Simulation summary

diamond cubic Si in Fd-3m, Au on Si's site next to interstitial Cr, charge +1, spin 1, about C3v symmetry, nucleus: Si with 4 Si at 2.36 Å, 6.1 Å from the atom with the most spin, mean of 6 alike; PBEsol on HSE06 geometries (remark: may be spin-contaminated; the isotropic part lacks core polarization); isotropic part of the ²⁹Si hyperfine tensor 4.67 MHz; anisotropic part b of the silicon-29 hyperfine interaction (where A∥ = a + 2b) 1.04 MHz